## amorphous In-Ga-Zn oxide (In:Ga:Zn = 1:4:1), O atom (of a hydroxyl; neighbours Ga at 1.93 Å (which has 5 O), In at 2.30 Å (6 O); H at 0.967 Å; 0.97 Å from the defect) at interstitial H (charge +1; as a hydroxyl; nearest metals Ga at 2.4 Å, In at 2.8 Å, Ga at 2.8 Å, Ga at 3.0 Å and In at 3.1 Å)
LAK with a full core hole on r2SCAN geometries results
remark: such values missed their lab check; a learned potential made the glass
shift of the onset of the O K-edge absorption (relative to the same atom without the defect): 1.77 eV
shift of the centroid of the O K-edge absorption (relative to the same atom without the defect): 1.07 eV

## amorphous InGaZnO4 generated with a cooling rate of 270 K/ps, O atom (neighbours Zn at 1.85 Å (which has 3 O), In at 2.03 Å (4 O), In at 2.22 Å (6 O); 3.19 Å from the defect) at an O vacancy (charge +2; the missing O was bonded to 2 In and 1 Zn; nearest metals Zn at 2.0 Å, In at 2.0 Å, In at 2.6 Å, Ga at 3.1 Å and Ga at 3.2 Å)
r2SCAN with half a core hole results
remark: such values missed their lab check; a learned potential made the glass
shift of the onset of the O K-edge absorption (relative to the same atom without the defect): -0.02 eV
shift of the centroid of the O K-edge absorption (relative to the same atom without the defect): 0.31 eV

## amorphous GaZnO_x (Ga/Zn = 5/1), O atom (of a hydroxyl; neighbours Ga at 1.87 Å (which has 4 O), Ga at 2.19 Å (5 O); H at 0.972 Å; 0.97 Å from the defect) at interstitial H (charge +1; as a hydroxyl; nearest metals Ga at 2.3 Å, Ga at 2.8 Å, Ga at 2.9 Å, Zn at 2.9 Å and Ga at 3.1 Å)
r2SCAN with a full core hole results
remark: such values missed their lab check; a learned potential made the glass
shift of the onset of the O K-edge absorption (relative to the same atom without the defect): 1.33 eV
shift of the centroid of the O K-edge absorption (relative to the same atom without the defect): 0.72 eV

## amorphous Ga2O3 (a-Ga2O3), O atom (neighbours Ga at 1.82 Å (which has 5 O), Ga at 1.92 Å (5 O), Ga at 1.98 Å (5 O); 2.2 Å from the defect) at an O vacancy (charge 0; the missing O was bonded to 3 Ga; nearest metals Ga at 1.4 Å, Ga at 1.5 Å, Ga at 2.8 Å, Ga at 3.2 Å and Ga at 3.3 Å)
r2SCAN with a full core hole results
remark: such values missed their lab check; a learned potential made the glass
shift of the onset of the O K-edge absorption (relative to the same atom without the defect): 0.01 eV
shift of the centroid of the O K-edge absorption (relative to the same atom without the defect): -0.59 eV

## In-Ga-Zn oxide (amorphous, 3:1:1 metal atomic ratio), O atom (neighbours Ga at 1.88 Å (which has 3 O), In at 2.07 Å (5 O), In at 2.10 Å (6 O); 2.94 Å from the defect) at an O vacancy (charge 0; the missing O was bonded to 2 In, 1 Ga and 1 Zn; nearest metals Ga at 1.4 Å, In at 2.0 Å, In at 2.2 Å, Zn at 2.6 Å and Ga at 3.2 Å)
LAK with a full core hole on r2SCAN geometries results
remark: such values missed their lab check; a learned potential made the glass; it may ionize in a larger cell
shift of the onset of the O K-edge absorption (relative to the same atom without the defect): -0.67 eV
shift of the centroid of the O K-edge absorption (relative to the same atom without the defect): 0.16 eV

## amorphous GaZnO_x (Ga/Zn = 1/1), O atom (neighbours Ga at 1.86 Å (which has 4 O), Ga at 1.94 Å (3 O), Zn at 1.94 Å (4 O); 3.08 Å from the defect) at an O vacancy (charge 0; the missing O was bonded to 1 Ga and 2 Zn; nearest metals Ga at 1.4 Å, Zn at 1.6 Å, Zn at 2.2 Å, Ga at 3.1 Å and Ga at 3.5 Å)
r2SCAN with half a core hole results
remark: such values missed their lab check; a learned potential made the glass
shift of the onset of the O K-edge absorption (relative to the same atom without the defect): -0.86 eV
shift of the centroid of the O K-edge absorption (relative to the same atom without the defect): -0.24 eV

## In-Ga-Zn oxide (amorphous, 3:2:1 metal atomic ratio), O atom (neighbours Ga at 1.83 Å (which has 4 O), Zn at 1.94 Å (4 O), In at 2.35 Å (6 O), In at 2.50 Å (6 O); 2.53 Å from the defect) at an O vacancy (charge +2; the missing O was bonded to 2 In and 1 Ga; nearest metals Ga at 2.3 Å, In at 2.5 Å, In at 2.6 Å, Zn at 2.9 Å and In at 3.1 Å)
r2SCAN with a full core hole results
remark: such values missed their lab check; a learned potential made the glass
shift of the onset of the O K-edge absorption (relative to the same atom without the defect): -0.05 eV
shift of the centroid of the O K-edge absorption (relative to the same atom without the defect): -0.15 eV

## amorphous InZnO_x (In/Zn = 1/1), O atom (of those within 4 Å) whose 1s level changes most at an O vacancy (charge +2)
LAK with a full core hole on r2SCAN geometries results
remark: such values missed their lab check; a learned potential made the glass; some sites aren't minima in HSE06; some sites include a lasting rearrangement of the glass
shift of the onset of the O K-edge absorption (relative to the same atom without the defect, highest of 32 sites): 0.70 eV
scatter (1σ) of the shift of the onset of the O K-edge absorption (over 32 sites): 0.42 eV
shift of the onset of the O K-edge absorption (relative to the same atom without the defect, mean over the 9 sites where it's bonded to 2 In and 2 Zn): -0.26 eV
shift of the onset of the O K-edge absorption (relative to the same atom without the defect, mean over the 4 sites where it's bonded to 3 In): -0.14 eV
shift of the onset of the O K-edge absorption (relative to the same atom without the defect, mean over the 8 sites where it's bonded to 3 In and 1 Zn): -0.18 eV
shift of the onset of the O K-edge absorption (relative to the same atom without the defect, mean over the 6 sites where it's bonded to 1 In and 3 Zn): -0.20 eV

## amorphous InGaO_x (In/Ga = 1/2), O atom (of a hydroxyl; neighbours Ga at 1.96 Å (which has 5 O), In at 2.23 Å (6 O); H at 0.971 Å; 0.97 Å from the defect) at interstitial H (charge +1; as a hydroxyl; nearest metals Ga at 2.5 Å, Ga at 2.7 Å, Ga at 2.7 Å, In at 2.7 Å and Ga at 3.3 Å)
r2SCAN with a full core hole results
remark: such values missed their lab check; a learned potential made the glass
shift of the onset of the O K-edge absorption (relative to the same atom without the defect): 1.40 eV
shift of the centroid of the O K-edge absorption (relative to the same atom without the defect): 0.58 eV

## In-Ga-Zn oxide (amorphous, 2:1:1 metal atomic ratio), O atom (of a hydroxyl; neighbours In at 2.08 Å (which has 6 O), In at 2.29 Å (6 O), In at 2.51 Å (7 O); H at 0.982 Å; 0.98 Å from the defect) at interstitial H (charge +1; as a hydroxyl; nearest metals Zn at 2.5 Å, In at 2.5 Å, Ga at 2.7 Å, In at 2.7 Å and In at 2.9 Å)
LAK with a full core hole on r2SCAN geometries results
remark: such values missed their lab check; a learned potential made the glass; includes a lasting rearrangement of the glass
shift of the onset of the O K-edge absorption (relative to the same atom without the defect): 1.99 eV
shift of the centroid of the O K-edge absorption (relative to the same atom without the defect): 0.86 eV

## In-Ga-Zn oxide (amorphous, 1:2:1 metal atomic ratio), O atom (neighbours Zn at 1.87 Å (which has 4 O), Ga at 1.90 Å (3 O), In at 2.04 Å (5 O); 3.27 Å from the defect) at an O vacancy (charge 0; the missing O was bonded to 2 Ga and 1 Zn; nearest metals Zn at 1.6 Å, Ga at 1.7 Å, Ga at 2.3 Å, Ga at 2.8 Å and Zn at 3.7 Å)
r2SCAN with a full core hole results
remark: such values missed their lab check; a learned potential made the glass
shift of the onset of the O K-edge absorption (relative to the same atom without the defect): -0.19 eV
shift of the centroid of the O K-edge absorption (relative to the same atom without the defect): 0.20 eV

## In-Ga-Zn oxide (amorphous, 2:2:1 metal atomic ratio), O atom (of a hydroxyl; neighbours Ga at 1.88 Å (which has 4 O), Ga at 1.96 Å (4 O); H at 0.991 Å; 0.99 Å from the defect) at interstitial H (charge +1; as a hydroxyl; nearest metals Ga at 2.4 Å, Ga at 2.4 Å, In at 2.9 Å, In at 3.1 Å and Ga at 3.1 Å)
r2SCAN with half a core hole results
remark: such values missed their lab check; a learned potential made the glass
shift of the onset of the O K-edge absorption (relative to the same atom without the defect): 2.34 eV
shift of the centroid of the O K-edge absorption (relative to the same atom without the defect): 1.38 eV

## amorphous InZnO_x (In/Zn = 1/2), O atom (neighbours Zn at 1.92 Å (which has 4 O), Zn at 1.97 Å (4 O), Zn at 1.99 Å (4 O), In at 2.22 Å (6 O); 3.55 Å from the defect) at an O vacancy (charge 0; the missing O was bonded to 4 Zn; nearest metals Zn at 1.6 Å, Zn at 1.7 Å, Zn at 1.8 Å, Zn at 2.4 Å and Zn at 3.4 Å)
r2SCAN with half a core hole results
remark: such values missed their lab check; a learned potential made the glass
shift of the onset of the O K-edge absorption (relative to the same atom without the defect): -0.01 eV
shift of the centroid of the O K-edge absorption (relative to the same atom without the defect): 0.09 eV

## In-Ga-Zn oxide (amorphous, 4:2:3 metal atomic ratio), O atom (neighbours Zn at 1.91 Å (which has 4 O), Zn at 1.94 Å (4 O), In at 2.01 Å (5 O); 3.25 Å from the defect) at an O vacancy (charge +2; the missing O was bonded to 1 In, 1 Ga and 1 Zn; nearest metals Zn at 2.2 Å, In at 2.2 Å, Ga at 2.3 Å, Zn at 3.3 Å and In at 3.4 Å)
r2SCAN with a full core hole results
remark: such values missed their lab check; a learned potential made the glass
shift of the onset of the O K-edge absorption (relative to the same atom without the defect): -1.61 eV
shift of the centroid of the O K-edge absorption (relative to the same atom without the defect): 0.00 eV

## amorphous Ga-Zn oxide (Ga:Zn = 1:2), O atom (neighbours Ga at 1.89 Å (which has 3 O), Ga at 1.89 Å (5 O), Zn at 1.96 Å (4 O); 3.18 Å from the defect) at an O vacancy (charge 0; the missing O was bonded to 2 Ga and 1 Zn; nearest metals Zn at 1.5 Å, Ga at 1.9 Å, Ga at 2.4 Å, Ga at 2.9 Å and Zn at 3.2 Å)
LAK with a full core hole on r2SCAN geometries results
remark: such values missed their lab check; a learned potential made the glass; includes a lasting rearrangement of the glass
shift of the onset of the O K-edge absorption (relative to the same atom without the defect): -0.63 eV
shift of the centroid of the O K-edge absorption (relative to the same atom without the defect): 0.15 eV

## amorphous InZnO_x (In/Zn = 2/1), O atom (neighbours In at 2.05 Å (which has 4 O), In at 2.16 Å (6 O), In at 2.38 Å (6 O), In at 2.41 Å (6 O); 1.82 Å from the defect) at an O vacancy (charge +2; the missing O was bonded to 3 In; nearest metals In at 2.2 Å, In at 2.4 Å, In at 2.6 Å, In at 3.2 Å and Zn at 3.3 Å)
r2SCAN with a full core hole results
remark: such values missed their lab check; a learned potential made the glass
shift of the onset of the O K-edge absorption (relative to the same atom without the defect): -0.80 eV
shift of the centroid of the O K-edge absorption (relative to the same atom without the defect): -0.12 eV